Computed values

the aqueous oxidation of the Si-Si bond of SiH2(NH2)-SiH3 (a cluster model of silicon-rich nitride) by HO2⁻, 3 further explicit waters, etchant at 1 mol/L, multistep oxidation / ωB97M-V/SMD//B3LYP-D4 (remark: this method missed its lab check; probably overstates the barrier, as another protonated group would leave first) / ΔG‡(25 °C, largest rise from reactants or any earlier minimum, incl. off-path): 48.3 kJ/mol / lg(k/s⁻¹) per bond from Eyring theory at 25 °C and c(etchant) = 1 mol/L: 4.3
the aqueous cleavage of the Si-N bond of SiF3-NHCH3 (a cluster model of SiCN) by OH⁻, 3 further explicit waters, etchant at 1 mol/L, a second alternative to the lowest path found, associative path / r2SCAN-D4/SMD//B3LYP-D4 (remark: this method missed its lab check; ωB97M-V's Si-N barriers are far below those from measured etch rates) / overall free-energy barrier ΔG‡ (25 °C, largest climb from the reactants or any earlier minimum): 35.4 kJ/mol
aqueous oxidation of the Si-Si bond of SiH-Si under the dimer of a nine-atom cage cut from Si(100) and capped with H (a cluster model of silicon) by peracetic acid, 3 additional explicit water molecules, 1 M etchant, single-step oxidation, alternative to the lowest pathway found / ωB97M-V/C-PCM//B3LYP-D4 (remark: this method missed its lab check) / overall free-energy barrier ΔG‡ (25 °C, largest climb from the reactants or any earlier minimum): 128.2 kJ/mol
the aqueous cleavage of the Ge-Si bond of Ge(OH)2-Si on an edge of a ten-atom cage cut from silicon and capped with H, as on a (100) face, with Si elsewhere (a cluster model of SiGe) by OH⁻, 3 further explicit waters, etchant at 1 mol/L, associative path / LC-ωPBE-D3(BJ)/SMD//B3LYP-D4 (remark: this method missed its lab check; ωB97M-V's barriers for Ge and SiGe are far above those from measured etch rates) / overall free-energy barrier ΔG‡ (25 °C, largest climb from the reactants or any earlier minimum): 83.1 kJ/mol / lg(k/s⁻¹) per bond from Eyring theory at 25 °C and c(etchant) = 1 mol/L: -1.8
aqueous cleavage of the Si-Si bond of SiH(OH)-SiH2 in the ring SiH(OH)(SiH2)5 (a cluster model of amorphous silicon) by HF, associative pathway, 3 additional explicit waters, etchant concentration 1 mol/L / ωB97M-V/SMD//B3LYP-D4 (remark: this method missed its lab check) / overall free-energy barrier ΔG‡ (25 °C, largest climb from the reactants or any earlier minimum): 76.8 kJ/mol / lg(k/s⁻¹) per bond from Eyring theory at 25 °C and c(etchant) = 1 mol/L: -0.7 / common logarithm of the per-bond second-order rate constant k2 in L mol⁻¹ s⁻¹ (Eyring theory, 25 °C, infinite dilution): -0.7
aqueous cleavage of the Si-O bond of Si(OSiH3)2(O⁻)-OSiH3 (a cluster model of SiO2 in an alkali) by F⁻, associative pathway, 3 additional explicit waters, etchant concentration 1 mol/L / ωB97M-V/C-PCM//B3LYP-D4 (remark: this method missed its lab check; a structure keeps a stray imaginary mode; continuum solvation is poor at so high a charge) / overall free-energy barrier ΔG‡ (25 °C, largest climb from the reactants or any earlier minimum): 67.2 kJ/mol / lg(k/s⁻¹) per bond from Eyring theory at 25 °C and c(etchant) = 1 mol/L: 1.0
aqueous cleavage of the Si-O bond of Si(OH)2-O in the ring Si(OH)2O(SiH2O)2 (a cluster model of strained SiO2) by HO2⁻ (keeping its O-O bond), associative pathway, 3 additional explicit waters, etchant concentration 1 mol/L / PBE0-D3(BJ)/SMD//B3LYP-D4 (remark: this method missed its lab check) / overall free-energy barrier ΔG‡ (25 °C, largest climb from the reactants or any earlier minimum): 59.3 kJ/mol / lg(k/s⁻¹) per bond from Eyring theory at 25 °C and c(etchant) = 1 mol/L: 2.4
oxidation of the Ge–Ge bond in the germanium cluster model Ge(OH)₃–GeH₃ by ClO⁻ in aqueous solution, microsolvated by 3 additional H2O, etchant at 1 M, multistep oxidative route, not the lowest identified / ωB97M-V/C-PCM//B3LYP-D4 (remark: this method missed its lab check; only the oxidant's O transfer was searched, and its Cl transfer may be much faster; ωB97M-V's barriers for Ge and SiGe are far above those from measured etch rates) / overall free-energy barrier ΔG‡ (25 °C, largest climb from the reactants or any earlier minimum): 66.1 kJ/mol
the aqueous cleavage of the Si-O bond of SiH(SiH3)2-OH (a cluster model of silicon) by water, 3 further explicit waters, in pure water, associative path / ωB97M-V/SMD//B3LYP-D4 (remark: this method missed its lab check) / overall free-energy barrier ΔG‡ (25 °C, largest climb from the reactants or any earlier minimum): 95.8 kJ/mol / log10 of the Eyring rate constant per bond (s⁻¹) in pure water at 25 °C: -4.0
oxidation of the Ge–Ge bond in the germanium cluster model Ge(GeH₃)₃–GeH₃ by ClO⁻ in aqueous solution, 3 additional explicit water molecules, 1 M etchant, single-step oxidation / PBE0-D3(BJ)/SMD//B3LYP-D4 (remark: this method missed its lab check; only the oxidant's O transfer was searched, and its Cl transfer may be much faster; ωB97M-V's barriers for Ge and SiGe are far above those from measured etch rates) / overall free-energy barrier ΔG‡ (25 °C, largest climb from the reactants or any earlier minimum): 101.5 kJ/mol / lg(k/s⁻¹) per bond from Eyring theory at 25 °C and c(etchant) = 1 mol/L: -5.0
the aqueous cleavage of the Si-Si bond of SiH2-Si on an edge of a ten-atom cage cut from silicon and capped with H, as on a (100) face (a cluster model of silicon) by F⁻ with NH4⁺, 3 further explicit waters, etchant at 1 mol/L, its parts already together, associative path / PBE0-D3(BJ)/SMD//B3LYP-D4 (remark: this method missed its lab check) / overall free-energy barrier ΔG‡ (25 °C, largest climb from the reactants or any earlier minimum): 104.5 kJ/mol / log10(k_Eyring/s⁻¹) per bond at 25 °C with 1 mol/L pre-associated etchant: -5.5
aqueous cleavage of the Si-O bond of Si(CH3)(OH)2-OSiH3 (a cluster model of a low-k organosilicate) by water (helped by acetic acid), associative pathway, 3 additional explicit waters, etchant concentration 1 mol/L / ωB97M-V/C-PCM//B3LYP-D4 (remark: this method missed its lab check) / overall free-energy barrier ΔG‡ (25 °C, largest climb from the reactants or any earlier minimum): 96.8 kJ/mol / lg(k/s⁻¹) per bond from Eyring theory at 25 °C and c(etchant) = 1 mol/L: -4.2
Si-H bond scission in Si(OH)₃-H by HF₂⁻ with NH₄⁺ in water, extra explicit H2O: 3, etchant: 1 mol/L, preassociated, mechanism: associative / LC-ωPBE-D3(BJ)/SMD//B3LYP-D4 (remark: this method missed its lab check) / overall free-energy barrier ΔG‡ (25 °C, largest climb from the reactants or any earlier minimum): 67.7 kJ/mol / log10(k_Eyring/s⁻¹) per bond at 25 °C with 1 mol/L pre-associated etchant: 0.9
aqueous cleavage of the Si-Si bond of SiH(OSiH3)(SiH3)-SiH3 (a cluster model of silicon's native oxide) by acid hydrolysis with H3O⁺, microsolvated by 3 additional H2O, c(etchant) = 1 mol/L, direct path without an adduct / ωB97M-V/C-PCM//B3LYP-D4 (remark: this method missed its lab check; probably too high, as the hydronium must stay beside the bond) / overall free-energy barrier ΔG‡ (25 °C, largest climb from the reactants or any earlier minimum): 175.8 kJ/mol / lg(k/s⁻¹) per bond from Eyring theory at 25 °C and c(etchant) = 1 mol/L: -18.0
acidic In–As hydrolysis (cluster: In(OH)₂(H₂O)-AsH₂, model for: InAs, etchant: aq. H₃O⁺), 6 additional explicit water molecules, 1 M etchant, hydrolysis / PBE0-D3(BJ)/SMD//B3LYP-D4 (remark: this method missed its lab check; the metal has fewer neighbors than in many solids, so may react far more easily than its film; the metal may hold too few waters; ωB97M-V's barriers on metals are below measured ones) / overall free-energy barrier ΔG‡ (25 °C, largest climb from the reactants or any earlier minimum): 83.9 kJ/mol / lg(k/s⁻¹) per bond from Eyring theory at 25 °C and c(etchant) = 1 mol/L: -1.9
HF₂⁻-induced splitting of TiF₃-OTi(OH)₃ (TiO₂ model cluster) at its Ti–O bond under aqueous conditions, 3 further explicit waters, etchant at 1 mol/L, a second alternative to the lowest path found, a path on which the metal first binds the new group / LC-ωPBE-D3(BJ)/SMD//B3LYP-D4 (remark: this method missed its lab check; the metal has fewer neighbors than in many solids, so may react far more easily than its film; the metal may hold too few waters; ωB97M-V's barriers on metals are below measured ones; forms with a further bridge, which can be much lower, were left out) / overall free-energy barrier ΔG‡ (25 °C, largest climb from the reactants or any earlier minimum): 67.4 kJ/mol